Simulation summary

With M11-L, we obtain for Cu2MgGeSeTe3 (Cm) a theoretical bandgap energy of 0.47 eV.